At the HSE06+D3(BJ) level, C5H13N3O3 in P-1 ((001) in-plane biaxial strain of -2%) shows a calculated electronic band gap of 5.75 eV. At the rev-vdW-DF2 level, SbTeBr in P3m1 (on the lattice of SbSeBr) shows a calculated electronic band gap of 0.58 eV. According to TM, CrAs2 in Pnnm (spins up-up-down-down) has a calculated electronic band gap of 0.00 eV. At the evGW@r2SCAN level, PbBe2ZnSe4 in Pm shows a calculated electronic band gap of 1.36 eV.